Formula  Space group  Functional  Result
Mn₃GeC  Cmcm  r2SCAN  minimum manganese–carbon bond distance d_min 1.99 Å; minimum manganese–germanium bond distance d_min 2.55 Å
sodium barium neptunium oxide (NaBa₂NpO₆)  Fm3̄m  r2SCAN shifted to the HSE06 gap+SOC  static index of refraction (electronic only) 1.98; ε_inf 3.92; n at 589 nm 2.03; Vd 21; E_onset (direct absorption, α = 1/μm) 2.98 eV; calculated energy difference ΔE (absorption onset minus band gap) 0.19 eV